rev-vdW-DF2 run on clean wurtzite ZnO(10-10), ordered monolayer of the carboxylic acid C12H24O3 (R-COOH → RCOO* + H*, R = 11-hydroxyundecyl, H* on a surface anion), areal density 2.98 nm⁻², 1-molecule supercell (remark: this kind of calculation missed its lab check; such tilts were far too large) finished: tilt of the tails from the surface normal = 59 degrees